| Formula | Symmetry | System | Theory | Remark | Result |
|---|---|---|---|---|---|
| 4H-SiC | P63mc | Cl on C's site | DFT-HSE06 | another spin is within 0.1 eV | total spin moment for q = +1 0 μ_B |
| GaAs | - | In substitutional on Ga neighboring a Sn substitutional on Ga | DFT-HSE06 | - | total spin moment for q = +1 0 μ_B |
| monoclinic HfO2 | P21/c | C on O's site next to C on O's site | DFT-HSE06 | C_O–C_O(+6) may not be converged; a level of C_O–C_O may be missing | total spin moment for q = +6 0 μ_B |
| alpha-Al2O3 | No. 167 | Cl substitutional on O neighboring the O vacancy | DFT-HSE06 | the host may rearrange around Cl_O–v_O(-2); a lower state of Cl_O–v_O(-2) may be missing | total spin moment for q = -2 1 μ_B |
| Si | - | substitutional Au neighboring substitutional B | DFT-HSE06 | - | total spin moment for q = +1 1 μ_B |
| α-quartz SiO2 | - | C substitutional on O neighboring a Hf substitutional on Si | DFT-HSE06 | C_O–Hf_Si(-2) has rearranged away from the named sites | total spin moment for q = -2 0 μ_B |
| BN | F-43m | C on B's site next to C on N's site | DFT-HSE06 | - | total spin moment for q = +1 1 μ_B; total spin moment for q = 0 0 μ_B |
| baddeleyite (ZrO2) | - | Nb substitutional on Zr neighboring an O interstitial | DFT-HSE06 | Nb_Zr–O_i(+1) is lower with its parts further apart | total spin moment for q = +1 0 μ_B |
| C | Fd-3m | Ge on C's site next to S on C's site | DFT-HSE06 | - | total spin moment for q = +2 0 μ_B; total spin moment for q = +1 1 μ_B; total spin moment for q = 0 0 μ_B; total spin moment for q = -1 1 μ_B |
| ZnGaInO4 | No. 10 | O vacancy neighboring an interstitial H atom, alloy with ordered site occupancy | DFT-HSE06 | v_O–H_i(+3) may not be converged | total spin moment for q = +3 0 μ_B |
| cubic Y2O3 | No. 206 | Hf substitutional on Y neighboring the Y vacancy | DFT-HSE06 | the host may rearrange around Hf_Y–v_Y(+2) | total spin moment for q = +2 2 μ_B |
| HfZrO4 | Pc | La on Hf's site next to Y on Hf's site, an ordered alloy | DFT-HSE06 | - | total spin moment for q = 0 0 μ_B; total spin moment for q = -2 0 μ_B |